DFT results

## TiRu$_{2}$RhAl$_{2}$ (P4mm)
PBEsol results
resistivity times mean free path, ρλ (in the basal plane): 14.79 10⁻¹⁶ Ω m²
resistivity times mean free path, ρλ (along c): 12.69 10⁻¹⁶ Ω m²
Poisson's ratio (Hill average): 0.276
longitudinal speed of sound in a polycrystal: 6.721 km/s
transverse speed of sound in a polycrystal: 3.736 km/s
elastic Debye temperature: 519.8 K

## WO2 (Fm-3m), -0.5% biaxial strain in the (001) plane
PBEsol results
resistivity times mean free path, ρλ (in the basal plane): 5.680 10⁻¹⁶ Ω m²
resistivity times mean free path, ρλ (along c): 5.911 10⁻¹⁶ Ω m²
energy relative to the unstrained cell: -0.003 meV/atom
mean in-plane stress, positive in tension: 0.003 GPa

## Ta$_{4}$Mo (I4/m)
PBEsol results
resistivity times mean free path, ρλ (in the basal plane): 7.194 10⁻¹⁶ Ω m²
resistivity times mean free path, ρλ (along c): 4.584 10⁻¹⁶ Ω m²
Poisson's ratio (Hill average): 0.354
longitudinal speed of sound in a polycrystal: 4.431 km/s
transverse speed of sound in a polycrystal: 2.104 km/s
elastic Debye temperature: 273.2 K

## LaY2HfO (P4/mmm)
PBEsol results
resistivity times mean free path, ρλ (in the basal plane): 15.40 10⁻¹⁶ Ω m²
resistivity times mean free path, ρλ (along c): 10.84 10⁻¹⁶ Ω m²
Poisson's ratio (Hill average): 0.257
longitudinal speed of sound in a polycrystal: 4.335 km/s
transverse speed of sound in a polycrystal: 2.479 km/s
elastic Debye temperature: 290.2 K

## NbAs (P4/nmm)
PBEsol results
resistivity times mean free path, ρλ (in the basal plane): 14.36 10⁻¹⁶ Ω m²
resistivity times mean free path, ρλ (along c): 22.93 10⁻¹⁶ Ω m²

## NiSi2 (Fm-3m), +2% biaxial strain in the (001) plane
PBEsol results
resistivity times mean free path, ρλ (in the basal plane): 12.34 10⁻¹⁶ Ω m²
resistivity times mean free path, ρλ (along c): 14.57 10⁻¹⁶ Ω m²
energy relative to the unstrained cell: 4.682 meV/atom
mean in-plane stress, positive in tension: 2.744 GPa

## Ti$_{2}$IrN (R$\bar{3}$m)
PBEsol results
resistivity times mean free path, ρλ (in the basal plane): 6.296 10⁻¹⁶ Ω m²
resistivity times mean free path, ρλ (along c): 17.44 10⁻¹⁶ Ω m²
Poisson's ratio (Hill average): 0.301
longitudinal speed of sound in a polycrystal: 6.327 km/s
transverse speed of sound in a polycrystal: 3.376 km/s
elastic Debye temperature: 489.2 K

## SrIrGe2 (R-3m), on the lattice of SrNiGe2
r2SCAN results
resistivity times mean free path, ρλ (in the basal plane): 11.65 10⁻¹⁶ Ω m²
resistivity times mean free path, ρλ (along c): 65.65 10⁻¹⁶ Ω m²

## Sr$_{2}$MgLi (P4mm)
PBEsol results
resistivity times mean free path, ρλ (in the basal plane): 23.40 10⁻¹⁶ Ω m²
resistivity times mean free path, ρλ (along c): 31.25 10⁻¹⁶ Ω m²
Poisson's ratio (Hill average): 0.210
longitudinal speed of sound in a polycrystal: 3.646 km/s
transverse speed of sound in a polycrystal: 2.208 km/s
elastic Debye temperature: 221.2 K

## Sc$_{2}$SiSe (P4/mmm)
PBEsol results
resistivity times mean free path, ρλ (in the basal plane): 26.73 10⁻¹⁶ Ω m²
resistivity times mean free path, ρλ (along c): 27.59 10⁻¹⁶ Ω m²

## Ag$_{3}$Zn (I4/mmm)
r2SCAN results
resistivity times mean free path, ρλ (in the basal plane): 8.422 10⁻¹⁶ Ω m²
resistivity times mean free path, ρλ (along c): 8.456 10⁻¹⁶ Ω m²

## HfSb$_{2}$ (I4/mmm)
PBEsol results
resistivity times mean free path, ρλ (in the basal plane): 12.42 10⁻¹⁶ Ω m²
resistivity times mean free path, ρλ (along c): 9.727 10⁻¹⁶ Ω m²

## HfTaCd (P4/nmm)
PBEsol results
resistivity times mean free path, ρλ (in the basal plane): 11.10 10⁻¹⁶ Ω m²
resistivity times mean free path, ρλ (along c): 30.98 10⁻¹⁶ Ω m²
Poisson's ratio (Hill average): 0.332
longitudinal speed of sound in a polycrystal: 3.584 km/s
transverse speed of sound in a polycrystal: 1.798 km/s
elastic Debye temperature: 222.2 K

## ScHfIr$_{2}$ (I4/mmm)
r2SCAN results
resistivity times mean free path, ρλ (in the basal plane): 33.58 10⁻¹⁶ Ω m²
resistivity times mean free path, ρλ (along c): 6.309 10⁻¹⁶ Ω m²

## CsCl-type RuAl, -1.5% axial strain in the [111] direction
r2SCAN results
resistivity times mean free path, ρλ (in the basal plane): 5.585 10⁻¹⁶ Ω m²
resistivity times mean free path, ρλ (along c): 5.462 10⁻¹⁶ Ω m²
energy relative to the unstrained cell: 3.330 meV/atom
uniaxial stress, positive in tension: -5.531 GPa

## Ta$_{2}$RhPd (P4/mmm)
SOGGA11 results
resistivity times mean free path, ρλ (in the basal plane): 6.985 10⁻¹⁶ Ω m²
resistivity times mean free path, ρλ (along c): 8.102 10⁻¹⁶ Ω m²

## Zr$_{4}$GaSi (I422)
PBEsol results
resistivity times mean free path, ρλ (in the basal plane): 14.60 10⁻¹⁶ Ω m²
resistivity times mean free path, ρλ (along c): 10.24 10⁻¹⁶ Ω m²
Poisson's ratio (Hill average): 0.249
longitudinal speed of sound in a polycrystal: 5.809 km/s
transverse speed of sound in a polycrystal: 3.360 km/s
elastic Debye temperature: 414.1 K

## BaZn$_{2}$Si (R$\bar{3}$m), same cell size and shape as BaCu$_{2}$Si
PBEsol results
resistivity times mean free path, ρλ (in the basal plane): 12.09 10⁻¹⁶ Ω m²
resistivity times mean free path, ρλ (along c): 16.03 10⁻¹⁶ Ω m²

## TaZrC2 (R3m)
r2SCAN results
resistivity times mean free path, ρλ (in the basal plane): 10.49 10⁻¹⁶ Ω m²
resistivity times mean free path, ρλ (along c): 18.95 10⁻¹⁶ Ω m²

## CaLaPtCu (P3m1)
r2SCAN results
resistivity times mean free path, ρλ (in the basal plane): 27.83 10⁻¹⁶ Ω m²
resistivity times mean free path, ρλ (along c): 16.08 10⁻¹⁶ Ω m²

## hcp Cd (P6$_{3}$/mmc), at 6 gigapascals
LDA results
remark: doubtful: the k-mesh, or the interpolation on it, may be too coarse
resistivity times mean free path, ρλ (in the basal plane): 10.80 10⁻¹⁶ Ω m²
resistivity times mean free path, ρλ (along c): 7.564 10⁻¹⁶ Ω m²

## Ti$_{3}$ZnAl$_{2}$ (P4/mmm)
PBEsol results
resistivity times mean free path, ρλ (in the basal plane): 8.492 10⁻¹⁶ Ω m²
resistivity times mean free path, ρλ (along c): 18.41 10⁻¹⁶ Ω m²
Poisson's ratio (Hill average): 0.266
longitudinal speed of sound in a polycrystal: 6.681 km/s
transverse speed of sound in a polycrystal: 3.775 km/s
elastic Debye temperature: 502.0 K

## VTiCN (R3m)
r²SCAN+rVV10 results
resistivity times mean free path, ρλ (in the basal plane): 8.057 10⁻¹⁶ Ω m²
resistivity times mean free path, ρλ (along c): 14.53 10⁻¹⁶ Ω m²

## TiPtRu2 (P4/mmm), on the lattice of TiPtNi2
PBEsol results
resistivity times mean free path, ρλ (in the basal plane): 5.141 10⁻¹⁶ Ω m²
resistivity times mean free path, ρλ (along c): 5.701 10⁻¹⁶ Ω m²